{"compound": "hexagonal Zr₄C₂BiAs", "space_group": "P-6m2", "method": "DFT-r2SCAN", "remark": "metallic, and in good metals electrons carry most of the heat", "Pugh's ductility index (B/G)": 1.85, "longitudinal wave velocity [km s⁻¹]": 5.56, "transverse wave speed cT [km s⁻¹]": 3.12, "mean sound velocity vm [km s⁻¹]": 3.47, "ΘD [K]": 397, "minimum lattice thermal conductivity [W m⁻¹ K⁻¹]": 0.97}
{"compound": "hexagonal CaInGe", "space_group": "P-62m", "method": "DFT-r2SCAN", "remark": "metallic, and in good metals electrons carry most of the heat", "Pugh's ductility index (B/G)": 2.74, "longitudinal wave velocity [km s⁻¹]": 3.79, "transverse wave speed cT [km s⁻¹]": 1.88, "mean sound velocity vm [km s⁻¹]": 2.11, "ΘD [K]": 216, "minimum lattice thermal conductivity [W m⁻¹ K⁻¹]": 0.50}
{"compound": "tetragonal NiCu₅Au₄", "space_group": "P4/mmm", "method": "DFT-r2SCAN", "remark": "metallic, and in good metals electrons carry most of the heat", "Pugh's ductility index (B/G)": 4.36, "longitudinal wave velocity [km s⁻¹]": 3.91, "transverse wave speed cT [km s⁻¹]": 1.64, "mean sound velocity vm [km s⁻¹]": 1.85, "ΘD [K]": 230, "minimum lattice thermal conductivity [W m⁻¹ K⁻¹]": 0.70}
{"compound": "cubic PrOs₄Sb₁₂", "space_group": "Im-3", "method": "DFT-r2SCAN", "remark": "metallic, and in good metals electrons carry most of the heat", "Pugh's ductility index (B/G)": 1.81, "longitudinal wave velocity [km s⁻¹]": 4.48, "transverse wave speed cT [km s⁻¹]": 2.53, "mean sound velocity vm [km s⁻¹]": 2.81, "ΘD [K]": 289, "minimum lattice thermal conductivity [W m⁻¹ K⁻¹]": 0.63}